compound & symmetry & case & functional & lowest zone-centre optic mode frequency (negative when imaginary) [cm^-1] \\
\hline
W2SnS3Se3 & Cm & +0.8% biaxial strain in the (001) plane & r2SCAN+D3(BJ) & 49.44 \\
Al$_{2}$In$_{2}$NP$_{3}$ & Amm2 & -4.5% biaxial strain in (001), no Poisson relaxation & MACE-MPA-0+D3(BJ) (machine-learned potential) & 46.16 \\